HSE06 hybrid DFT gives the N_i defect in baddeleyite (ZrO2) (charge -2, spin 1/2, about C1 symmetry, nucleus: O with 4 Zr at 2.09 to 2.87 Å, 2.42 Å from the atom with the most spin) (remark: this charge is never the stable one) an isotropic ¹⁷O hyperfine coupling a of -1.21 MHz, an axial ¹⁷O hyperfine coupling b (A∥ = a + 2b) of -2.79 MHz, a quadrupole coupling eQVzz/h of ¹⁷O of 1.79 MHz, a field-gradient asymmetry η of 0.24, a net spin on the atom (in its Voronoi cell) of 0.018 electrons and a net p spin on the atom (in its PAW sphere) of 0.015 electrons.
r2SCAN on HSE06 geometries gives the Cu_Zn–N_O pair in B4 ZnO (charge +2, spin 1, about Cs symmetry, nucleus: O with 4 Zn at 1.94 to 1.97 Å, 2.89 Å from the atom with the most spin, mean of 2 alike) (remark: in a test radical the isotropic part was over 25% off the all-electron value) an isotropic ¹⁷O hyperfine coupling a of -3.09 MHz and an axial ¹⁷O hyperfine coupling b (A∥ = a + 2b) of -1.55 MHz.
DD-PBE0 on HSE06 geometries predicts that C on O's site next to C on O's site in monoclinic HfO2 in P21/c (charge +1, spin 1/2, on the O site with 3 Hf at a mean 2.08 Å and the O site with 3 Hf at a mean 2.08 Å, about C1 symmetry, nucleus: O with 4 Hf at 2.15 to 2.26 Å, 2.98 Å from the atom with the most spin) has an isotropic ¹⁷O hyperfine coupling a of -4.86 MHz, an axial ¹⁷O hyperfine coupling b (A∥ = a + 2b) of -2.96 MHz, a quadrupole coupling eQVzz/h of ¹⁷O of 0.48 MHz and a net spin on the atom (in its Voronoi cell) of 0.023 electrons.
r2SCAN on HSE06 geometries gives the Na_i defect in alpha-quartz SiO2 (charge 0, spin 1/2, about C1 symmetry, nucleus: O with 2 Si at 1.60 to 1.61 Å, 3.73 Å from the atom with the most spin) (remark: this charge is never the stable one; in a test radical the isotropic part was over 25% off the all-electron value) an isotropic ¹⁷O hyperfine coupling a of -13.5 MHz and an axial ¹⁷O hyperfine coupling b (A∥ = a + 2b) of -1.14 MHz.
r2SCAN on HSE06 geometries gives a vacancy of Ga in β-Ga2O3 in C2/m (charge -2, spin 1/2, on the Ga site with 4 O at a mean 1.84 Å, about Cs symmetry, nucleus: O with 2 Ga at 1.98 Å, with the most spin) (remark: the state is in doubt; in a test radical the isotropic part was over 25% off the all-electron value) an isotropic ¹⁷O hyperfine coupling a of -101 MHz and an axial ¹⁷O hyperfine coupling b (A∥ = a + 2b) of -131 MHz.
r2SCAN on HSE06 geometries predicts that the V_Y defect in C-type Y2O3 (charge +2, spin 3/2, on the Y site with 6 O at a mean 2.28 Å, about C2 symmetry, nucleus: O with 3 Y at 2.17 to 2.23 Å, 3.13 Å from the atom with the most spin, mean of 2 alike) (remark: the state is in doubt; the ground state is unsure; in a test radical the isotropic part was over 25% off the all-electron value) has an isotropic ¹⁷O hyperfine coupling a of -5.03 MHz and an axial ¹⁷O hyperfine coupling b (A∥ = a + 2b) of -4.73 MHz.
r2SCAN on HSE06 geometries predicts that the N_O defect in rutile SnO2 in No. 136 (charge 0, spin 1/2, about C2v symmetry, nucleus: O with 3 Sn at 2.05 to 2.08 Å, 3.21 Å from the atom with the most spin, mean of 2 alike) (remark: in a test radical the isotropic part was over 25% off the all-electron value) has an isotropic ¹⁷O hyperfine coupling a of 2.42 MHz and an axial ¹⁷O hyperfine coupling b (A∥ = a + 2b) of 0.28 MHz.
DD-PBE0 on HSE06 geometries gives the V_Al defect in theta-Al2O3 in No. 12 (charge 0, spin 3/2, on the Al site with 4 O at a mean 1.77 Å, about C2 symmetry, nucleus: O with 2 Al at 1.90 Å, with the most spin, mean of 2 alike) (remark: the ground state is unsure) an isotropic ¹⁷O hyperfine coupling a of -17.4 MHz, an axial ¹⁷O hyperfine coupling b (A∥ = a + 2b) of -45.1 MHz, a quadrupole coupling eQVzz/h of ¹⁷O of -15.9 MHz and a net spin on the atom (in its Voronoi cell) of 0.923 electrons.
r2SCAN on HSE06 geometries gives the N_O defect in alpha-quartz GeO2 (charge 0, spin 1/2, about C1 symmetry, nucleus: O with 2 Ge at 1.74 to 1.75 Å, 3.29 Å from the atom with the most spin) (remark: in a test radical the isotropic part was over 25% off the all-electron value) an isotropic ¹⁷O hyperfine coupling a of -3.80 MHz and an axial ¹⁷O hyperfine coupling b (A∥ = a + 2b) of -1.21 MHz.
r2SCAN on HSE06 geometries gives the V_O defect in rutile TiO2 (charge 0, spin 1, about C1 symmetry, nucleus: O with 3 Ti at 1.87 to 2.03 Å, 2.03 Å from the atom with the most spin, the lower in isotropic coupling's size of 2 such) (remark: in a test radical the isotropic part was over 25% off the all-electron value) an isotropic ¹⁷O hyperfine coupling a of 1.79 MHz and an axial ¹⁷O hyperfine coupling b (A∥ = a + 2b) of -0.91 MHz.
HSE06 hybrid DFT predicts that the Os_Ga defect in indium gallium zinc oxide InGaZnO4 in No. 10 (Ga and Zn ordered in rows, charge +2, spin 1/2, about Cs symmetry, nucleus: O with 1 Os at 1.98 Å and 3 In at 2.25 to 2.28 Å, 1.98 Å from the atom with the most spin) has an isotropic ¹⁷O hyperfine coupling a of -3.12 MHz, an axial ¹⁷O hyperfine coupling b (A∥ = a + 2b) of -9.71 MHz, a quadrupole coupling eQVzz/h of ¹⁷O of -3.77 MHz, a field-gradient asymmetry η of 0.43, a net spin on the atom (in its Voronoi cell) of 0.058 electrons and a net s spin on the atom (in its PAW sphere) of 0.001 electrons.
r2SCAN on HSE06 geometries predicts that the B_C–O_C pair in 4H-SiC (4H polytype, charge 0, spin 1/2, on the hexagonal site of C and the quasi-cubic site of C, about Cs symmetry, nucleus: O with 3 Si at 1.81 to 1.88 Å, part of the defect, 2.63 Å from the atom with the most spin) (remark: in a test radical the isotropic part was over 25% off the all-electron value) has an isotropic ¹⁷O hyperfine coupling a of -170 MHz and an axial ¹⁷O hyperfine coupling b (A∥ = a + 2b) of -10.3 MHz.
HSE06 hybrid DFT gives the Ge_In–N_O pair in bixbyite In2O3 (charge +3, spin 1/2, on the In site with 6 O at a mean 2.19 Å, about C1 symmetry, nucleus: O with 1 Ge at 1.93 Å and 3 In at 2.19 to 2.28 Å, 2.87 Å from the atom with the most spin) an isotropic ¹⁷O hyperfine coupling a of -6.29 MHz, an axial ¹⁷O hyperfine coupling b (A∥ = a + 2b) of -3.12 MHz, a quadrupole coupling eQVzz/h of ¹⁷O of -3.45 MHz, a field-gradient asymmetry η of 0.56, a net spin on the atom (in its Voronoi cell) of 0.017 electrons and a net s spin on the atom (in its PAW sphere) of 0.001 electrons.
PBEsol on HSE06 geometries predicts that the Fe_Hf defect in ordered Hf0.5Zr0.5O2 in No. 7 (polar orthorhombic phase, Hf and Zr in alternate (001) planes, charge +2, spin 2, about C1 symmetry, nucleus: O with 1 Fe at 1.85 Å, 2 Zr at 2.19 to 2.65 Å and 1 Hf at 2.35 Å, 1.85 Å from the atom with the most spin) (remark: a lower, rearranged state exists; the ground state is unsure) has an isotropic ¹⁷O hyperfine coupling a of -1.99 MHz, an axial ¹⁷O hyperfine coupling b (A∥ = a + 2b) of 3.76 MHz, a quadrupole coupling eQVzz/h of ¹⁷O of -4.85 MHz and a net spin on the atom (in its Voronoi cell) of 0.117 electrons.
PBEsol on HSE06 geometries gives the N_O defect in hafnon (HfSiO4) (charge 0, spin 1/2, about Cs symmetry, nucleus: O with 1 Si at 1.63 Å and 2 Hf at 2.11 to 2.28 Å, 2.82 Å from the atom with the most spin, mean of 2 alike) an isotropic ¹⁷O hyperfine coupling a of -6.85 MHz, an axial ¹⁷O hyperfine coupling b (A∥ = a + 2b) of -4.82 MHz and a net spin on the atom (in its Voronoi cell) of 0.030 electrons.